Simulation summary

Within rSCAN, Al1 Ga1 Y2 (No. 123) is found to have a volume of 23 Å³/atom.
Within DFT (r2SCAN), SrCd2Al3 (P6/mmm) is found to have a formation energy of -0.1 eV/atom.
Ba1 Cu1 La1 O4 (No. 107) ((001) in-plane biaxial strain of +3%) was studied in DFT (r2SCAN), where its lowest optical phonon at the zone centre (negative if imaginary) equals 81.03 cm⁻¹.
ScInTe3 (P21/m) was studied in DFT (r2SCAN) (remark: without LO-TO splitting), where its highest zone-center phonon equals 246 cm-1.
Ca3HgF8 (Pm-3m) was studied in DFT (PBEsol), where its mean electronic relative permittivity equals 2.594, its long-wavelength refractive index (mean over directions) equals 1.611 and its birefringence (extraordinary less ordinary index) equals 0.000.
Within HISS, Ge1 Si1 Ta2 Zr2 (No. 74) is found to have a density of states within about 0.4 eV of the Fermi level of 0.306 states/eV per atom and a highest zone-centre vibration of the computed cell of 360.1 cm⁻¹.
Mn2Ga2Ge (P-3m1) was studied in SevenNet-0 (machine-learned potential), where its bulk modulus equals 85 GPa.
Within DFT (PBEsol), ZnIn2SnSb4 (I-42m) (remark: without LO-TO splitting) is found to have a highest zone-center phonon of 189 cm-1.
Fe3 Ge2 Sn1 (No. 191) (uniaxially strained by -1.5% along [11-20]) was studied in DFT (PBEsol), where its volume equals 15 Å³/atom.
Within MACE-MPA-0+D3(BJ) (machine-learned potential), Bi1 P4 S4 Sb3 (No. 1) is found to have a lowest optical phonon at the zone centre (negative if imaginary) of 33.58 cm⁻¹.
Within r²SCAN+rVV10, Al1 Mo1 Ti4 (No. 123) is found to have a density of states within about 0.2 eV of the Fermi level of 1.186 states/eV per atom.
La2 Mn1 N1 Zn1 (No. 123) was studied in PBEsol+SOC, where its magnetic moment equals 0.0 μB/atom.
Ag1 Cs5 O2 Te1 (No. 123) was studied in DFT (PBEsol) (remark: without LO-TO splitting), where its highest zone-center phonon equals 514 cm-1.
Within OFR2, Au1 Ge2 Zr1 (No. 123) is found to have a density of states within about 0.2 eV of the Fermi level of 0.393 states/eV per atom.
TaPt3Zn2 (P4/mmm) was studied in r²SCAN+D3(BJ)-ATM, where its formation energy equals -0.7 eV/atom.
Within DFT (PBEsol), Au1 Pt1 (No. 166) (remark: without LO-TO splitting) is found to have a highest zone-center phonon of 177 cm-1.